First-principles data

Task: estimate the r²SCAN on HSE06 geometries result for the (N$_{O}$ + N$_{O}$) complex in baddeleyite-type hafnium dioxide (charge +3, spin 1/2, on the O site with 3 Hf at a mean 2.08 Å and the O site with 3 Hf at a mean 2.08 Å, about C1 symmetry, nucleus: O with 4 Hf at 2.14 to 2.24 Å, 2.6 Å from the atom with the most spin).
Answer: e²qQ/h for ¹⁷O -0.89 MHz and Voronoi spin population of the atom 0.011 electrons